First-principles data

At the r²SCAN+rVV10 level, the (101) surface of ThCr2Si2-type BaRh2As2 in I4/mmm (3.8 Å film) shows a density of states within about 0.2 eV of the Fermi level of 1.083 states/eV per atom. At the r²SCAN level, an ultrathin sheet of ordered WS₀.₅Se₁.₅ in No. 26 (2 layers) (remark: doubtful) shows an electron affinity of 4.16 eV.